Calculated properties

Within r²SCAN+rVV10, HfTi2O6 (P-1) is found to have a volumetric mass density of 5.61 g/cm³ and an energy of cohesion of 7.23 eV per atom.
Within r2SCAN, NdYN2 (Pna21) is found to have a volumetric mass density of 5.83 g/cm³ and an energy above the convex hull of competing phases of 105 meV atom⁻¹.
Within r2SCAN, KZnF3 (potassium trifluorozincate) (P63/mmc) is found to have a volumetric mass density of 3.90 g/cm³, an energy above the convex hull of competing phases of 21 meV atom⁻¹ and an energy of cohesion of 3.81 eV per atom. When KZnF3 (perovskite, Pm-3m) is measured, the density is 4.02 g/cm³.
TlCo3S5 (P21/m) was studied in r²SCAN+rVV10, where its volumetric mass density equals 6.04 g/cm³, its energy above the convex hull of competing phases equals 20 meV atom⁻¹ and its energy of cohesion equals 4.14 eV per atom.
Cs3BiS4 (Pnma) was studied in r²SCAN+rVV10, where its volumetric mass density equals 4.38 g/cm³ and its energy of cohesion equals 3.17 eV per atom.
Within r²SCAN+U, CsLiNi12Sb2O18 (Cm) is found to have a volumetric mass density of 5.77 g/cm³ and an energy above the convex hull of competing phases of 29 meV atom⁻¹.
Within r2SCAN, CoNi7Si16H (I4mm) (spin-unpolarized) is found to have a volumetric mass density of 4.87 g/cm³, an energy of cohesion of 4.87 eV per atom and a DOS at the Fermi level of 0.297 per eV per atom.
BiCuO2 (P21/m) was studied in optB86b-vdW, where its volumetric mass density equals 7.79 g/cm³ and its energy above the convex hull of competing phases equals 25 meV atom⁻¹.
Li6Cu7 (R-3m) was studied in r2SCAN, where its volumetric mass density equals 4.54 g/cm³, its energy above the convex hull of competing phases equals -5 meV atom⁻¹, its energy of cohesion equals 2.86 eV per atom and its DOS at the Fermi level equals 0.32 per eV per atom.
KPt2 (Fd-3m) was studied in r2SCAN, where its volumetric mass density equals 12.26 g/cm³, its energy of cohesion equals 4.35 eV per atom and its DOS at the Fermi level equals 0.364 per eV per atom.
LiBaGaAl2N4 (P42/m) was studied in r²SCAN+rVV10, where its volumetric mass density equals 4.90 g/cm³, its energy above the convex hull of competing phases equals 43 meV atom⁻¹ and its energy of cohesion equals 4.85 eV per atom.
Within r²SCAN+U, Ba3Bi4O9 (R3) is found to have a volumetric mass density of 7.49 g/cm³ and an energy above the convex hull of competing phases of 71 meV atom⁻¹.
BaNd2S4 (Pnma) was studied in r²SCAN+rVV10, where its volumetric mass density equals 4.92 g/cm³ and its energy above the convex hull of competing phases equals -25 meV atom⁻¹. Measurements on it find a density of 4.83 g/cm³ (CaFe2O4 type, X-ray density).
Within r2SCAN, ZrGe (Fm-3m) is found to have a volumetric mass density of 6.65 g/cm³, an energy of cohesion of 5.64 eV per atom and a DOS at the Fermi level of 0.198 per eV per atom.
KTl3Cr2V2Cl10F2 (P1) was studied in r2SCAN, where its volumetric mass density equals 4.34 g/cm³, its energy above the convex hull of competing phases equals 28 meV atom⁻¹ and its energy of cohesion equals 3.62 eV per atom.
Within r2SCAN, Sc2Co3Si4 (Cmce) is found to have a volumetric mass density of 5.31 g/cm³, an energy above the convex hull of competing phases of 44 meV atom⁻¹, an energy of cohesion of 5.22 eV per atom and a DOS at the Fermi level of 0.47 per eV per atom.
Within r2SCAN, KTi6C4O4 (P21/m) is found to have a volumetric mass density of 4.05 g/cm³, an energy of cohesion of 6.66 eV per atom and a DOS at the Fermi level of 0.126 per eV per atom.
Mg2Cd2OF6 (Fd-3m) was studied in r²SCAN+rVV10, where its volumetric mass density equals 5.16 g/cm³, its energy above the convex hull of competing phases equals -24 meV atom⁻¹ and its energy of cohesion equals 4.37 eV per atom.
Within r2SCAN, Pb2TiOF6 (C2/m) is found to have a volumetric mass density of 6.69 g/cm³, an energy above the convex hull of competing phases of 48 meV atom⁻¹ and an energy of cohesion of 4.78 eV per atom.
Within r2SCAN, RbMo2O6 (Cmmm) is found to have a volumetric mass density of 4.74 g/cm³, an energy above the convex hull of competing phases of 32 meV atom⁻¹, an energy of cohesion of 5.39 eV per atom and a DOS at the Fermi level of 0.14 per eV per atom.
BiAsO4 (bismuth(III) arsenate) (P21/m) was studied in PBEsol, where its volumetric mass density equals 6.56 g/cm³ and its energy above the convex hull of competing phases equals 16 meV atom⁻¹. In the lab, BiAsO4 (monoclinic, P21/c) shows a density of 7.14 g/cm³ (298 K).
CsZr3ON3 (Pmn21) was studied in r2SCAN, where its volumetric mass density equals 6.68 g/cm³, its energy above the convex hull of competing phases equals 104 meV atom⁻¹, its energy of cohesion equals 6.28 eV per atom and its DOS at the Fermi level equals 0.06 per eV per atom.
S3O9 (sulfur trioxide trimer) (R3m) was studied in r2SCAN, where its volumetric mass density equals 2.13 g/cm³, its energy above the convex hull of competing phases equals 12 meV atom⁻¹ and its energy of cohesion equals 3.97 eV per atom. When SO3 (phase not stated) is measured, the density is 2.29 g/cm³ (298 K) and the cohesive energy is 1480.8 kJ/mol (enthalpy of atomisation at 298 K).
Hf2SbAs (P-6m2) was studied in r2SCAN, where its volumetric mass density equals 10.27 g/cm³, its energy above the convex hull of competing phases equals 103 meV atom⁻¹, its energy of cohesion equals 5.35 eV per atom and its DOS at the Fermi level equals 0.47 per eV per atom.